Within HSE06, In₃GaP₃Sb (Amm2, orthorhombic) is found to have a V/N of 26.4 Å3/atom.